{"formula": "the gas-phase dissociation YCl3 → YCl2 + Cl", "xc": "CCSD(T)//ωB97X-D3(BJ)", "remark": "not checked against measurements", "dissociation energy at 0 K [eV]": 5.30}
{"formula": "removal of one iodine atom from an isolated C₂H₅I molecule to leave C₂H₅", "case": "parent molecule: iodoethane", "xc": "CCSD(T)//ωB97X-D3(BJ)", "remark": "not checked against measurements", "dissociation energy at 0 K [eV]": 2.31}
{"formula": "gas-phase dissociation Ni(CO)2(SMe2) → Ni(CO)2 + Me2S", "xc": "B2GP-PLYP-D3(BJ)//ωB97X-D3(BJ)", "remark": "not checked against measurements", "dissociation energy at 0 K [eV]": 1.48}
{"formula": "removal of one hydrogen atom from an isolated PH(CF₃) molecule to leave P(CF₃)", "xc": "B2GP-PLYP-D3(BJ)//ωB97X-D3(BJ)", "remark": "not checked against measurements", "dissociation energy at 0 K [eV]": 3.20}
{"formula": "the gas-phase dissociation Pt(CO)2(NH3) → Pt(CO)(NH3) + CO", "xc": "B2GP-PLYP-D3(BJ)//ωB97X-D3(BJ)", "remark": "not checked against measurements", "dissociation energy at 0 K [eV]": 0.66}
{"formula": "removal of one oxygen atom from an isolated NbO(OH) molecule to leave Nb(OH)", "xc": "ωB97M-V//ωB97X-D3(BJ)", "remark": "not checked against measurements", "dissociation energy at 0 K [eV]": 7.38}
{"formula": "the gas-phase dissociation CF3Cl → CF3 + Cl", "xc": "r2SCAN-D4//ωB97X-D3(BJ)", "remark": "not checked against measurements", "dissociation energy at 0 K [eV]": 3.58}
{"formula": "SiH(OH)₃(g) dissociating to SiH(OH)₂(g) and OH(g)", "xc": "r2SCAN-D4//ωB97X-D3(BJ)", "remark": "not checked against measurements", "dissociation energy at 0 K [eV]": 5.54}
{"formula": "the gas-phase dissociation MoCl(CO)4 → MoCl(CO)3 + CO", "xc": "r2SCAN-D4//ωB97X-D3(BJ)", "remark": "not checked against measurements", "dissociation energy at 0 K [eV]": 1.17}
{"formula": "gas-phase dissociation ZnMeCl → ZnMe + Cl", "xc": "CCSD(T)//ωB97X-D3(BJ)", "remark": "not checked against measurements", "dissociation energy at 0 K [eV]": 4.75}
{"formula": "removal of one hydrogen atom from an isolated SiH₂(NiPr₂) molecule to leave SiH(NiPr₂)", "xc": "r2SCAN-D4//ωB97X-D3(BJ)", "remark": "not checked against measurements", "dissociation energy at 0 K [eV]": 2.34}
{"formula": "the gas-phase dissociation hfac → CF3C(O)CHCO + CF3", "case": "parent molecule: the neutral radical of the hexafluoroacetylacetonato ligand", "xc": "r2SCAN-D4//ωB97X-D3(BJ)", "remark": "not checked against measurements", "dissociation energy at 0 K [eV]": 0.86}
{"formula": "removal of one bromine atom from an isolated BClBr molecule to leave BCl", "xc": "CCSD(T)//ωB97X-D3(BJ)", "remark": "not checked against measurements", "dissociation energy at 0 K [eV]": 2.51}
{"formula": "gas-phase dissociation HMe-amd → CH3NC(CH3)NH + CH3", "case": "parent molecule: N,N'-dimethylacetamidine", "xc": "PBE0-D3(BJ)//ωB97X-D3(BJ)", "remark": "not checked against measurements", "dissociation energy at 0 K [eV]": 3.28}
{"formula": "the gas-phase dissociation WOCl4(SMe2) → WOCl4 + Me2S", "xc": "r2SCAN-D4//ωB97X-D3(BJ)", "remark": "not checked against measurements", "dissociation energy at 0 K [eV]": 0.68}
{"formula": "gas-phase dissociation SiMe3(iPr) → SiMe3 + iPr", "xc": "B2GP-PLYP-D3(BJ)//ωB97X-D3(BJ)", "remark": "not checked against measurements", "dissociation energy at 0 K [eV]": 3.54}
{"formula": "the gas-phase dissociation Mo(C4H6)(CO)4 → Mo(CO)4 + 1,3-C4H6", "case": "ligand: butadiene", "xc": "PBE0-D3(BJ)//ωB97X-D3(BJ)", "remark": "not checked against measurements", "dissociation energy at 0 K [eV]": 2.08}
{"formula": "removal of one hydrogen atom from an isolated CuHCl molecule to leave CuCl", "xc": "PBE0-D3(BJ)//ωB97X-D3(BJ)", "remark": "not checked against measurements; the double hybrid and the other functionals disagree", "dissociation energy at 0 K [eV]": 1.48}
{"formula": "the gas-phase dissociation WCl5(AsH3) → WCl5 + AsH3", "xc": "B2GP-PLYP-D3(BJ)//ωB97X-D3(BJ)", "remark": "not checked against measurements", "dissociation energy at 0 K [eV]": 0.70}
{"formula": "gas-phase dissociation MeSH → SMe + H", "case": "parent molecule: methanethiol", "xc": "ωB97M-V//ωB97X-D3(BJ)", "remark": "not checked against measurements", "dissociation energy at 0 K [eV]": 3.66}
{"formula": "gas-phase dissociation Hacnac → CH3NHC(CH3)CHCO + CH3", "case": "parent molecule: 4-methylamino-3-penten-2-one", "xc": "ωB97M-V//ωB97X-D3(BJ)", "remark": "not checked against measurements", "dissociation energy at 0 K [eV]": 3.68}
{"formula": "gas-phase dissociation BH2(OSiMe3) → BH(OSiMe3) + H", "xc": "B2GP-PLYP-D3(BJ)//ωB97X-D3(BJ)", "remark": "not checked against measurements", "dissociation energy at 0 K [eV]": 4.27}
{"formula": "gas-phase dissociation Mo(CO)5(PMe3) → Mo(CO)5 + PMe3", "xc": "PBE0-D3(BJ)//ωB97X-D3(BJ)", "remark": "not checked against measurements", "dissociation energy at 0 K [eV]": 2.07}
{"formula": "gas-phase dissociation VCl3(NHMe) → VCl2(NHMe) + Cl", "xc": "PBE0-D3(BJ)//ωB97X-D3(BJ)", "remark": "not checked against measurements", "dissociation energy at 0 K [eV]": 3.41}